Cr3 In1 Mg2 S8 [No. 166]
functional: r2SCAN
total magnetic moment per atom: 0.00 μB/atom

columbite-type MgNb<sub>2</sub>O<sub>6</sub>
functional: PBE0
total magnetic moment per atom: 0.00 μB/atom

Li3 Sb1 Se4 [No. 31]
functional: r²SCANh
total magnetic moment per atom: 0.00 μB/atom

SrCu2SiSe4 [I222]
functional: HSE06
total magnetic moment per atom: 0.00 μB/atom